{"compound": "amorphous Hf0.39Al0.34Si0.27O1.83", "method": "r2SCAN+rVV10", "remark": "a learned potential made the glass", "mean Born effective charge of aluminum [e]": 2.92, "mean Born effective charge of hafnium [e]": 4.63, "mean Born effective charge of oxygen [e]": -2.03, "mean Born effective charge of silicon [e]": 3.41}